When HfLi8O6 (P6_3cm) is calculated with DFT (r2SCAN), the net spin moment is 0.00 μ_B/atom.
When Al2MnO5 (C2/c) is calculated with hybrid DFT (HSE06), the computed E_gap is 3.10 eV.
When BiHf8O32Zr7 (P1) is calculated with DFT (r2SCAN), the net spin moment is 0.00 μ_B/atom.
We ran DFT (r2SCAN) on TaNiAs (Pnma) and found that its shear modulus G is 75 GPa and its Young's modulus (Y) is 200 GPa.
We ran DFT (r2SCAN) on Fe3Mn (P4/mmm) and found that its cell volume per atom is 12.1 Å³ per atom.
When Sb2Sc3Te (Immm) is calculated with r2SCAN+rVV10, the theoretical density is 5.57 g/cm³, the decomposition energy (negative if stable) is 14 meV/atom, the E_coh per atom is 4.68 eV per atom and the DOS at the Fermi level is 0.37 per eV per atom.
We ran DFT (r2SCAN) on SSeW (Cm) and found that its theoretical density is 7.95 g/cm³, its decomposition energy (negative if stable) is 0 meV/atom and its E_coh per atom is 5.24 eV per atom.
We ran DFT (r2SCAN) on AlTiVO4 (Imma) and found that its formation energy per atom is -2.97 eV per atom.
We ran the study of doping limits (r2SCAN, against HSE06's band edges) on CaMgS2 (R-3m) and found that its E_pin(p-type) − E_VBM is -0.15 eV and its n-type Fermi-level limit below EC is 0.26 eV.
When Br2Sr2Te (R-3m) is calculated with r2SCAN+rVV10, the net spin moment is 0.00 μ_B/atom.
When AlNi2Si (P2_1) is calculated with DFT (r2SCAN), the formation energy per atom is -0.57 eV per atom.
When the (0001) face of BaHf6N18Rb2Sc9 (P-31m) is calculated with DFT (r2SCAN), the work function φ is 2.54 eV.
We ran DFT (r2SCAN) on interstitial He in SrTa2O6 (P42/mnm) and found that its binding energy of a single interstitial He atom is -0.58 eV, its partial atomic volume of a single added He atom is -11.4 Å³ and its net spin moment change of the simulation cell after inserting one helium atom is 0.00 μ_B.
We ran DFT (r2SCAN) on Ba2CoSi (R3m) and found that its largest site-resolved magnetic moment is 1.67 μ_B, its volume magnetization μ0M is 0.00 T, its modulus of the electron spin polarization P(EF) is 0.00 % and its energy of the lowest non-ferromagnetic order relative to the ferromagnetic state is -49 meV per magnetic atom.
We ran hybrid DFT (HSE06) on As2CdMgSeSr2 (R3m) and found that its computed E_gap is 1.69 eV.
We ran DFT (r2SCAN) on LuNpS2 (R-3m) and found that its theoretical density is 9.40 g/cm³, its decomposition energy (negative if stable) is -16 meV/atom, its E_coh per atom is 5.73 eV per atom and its DOS at the Fermi level is 0.51 per eV per atom.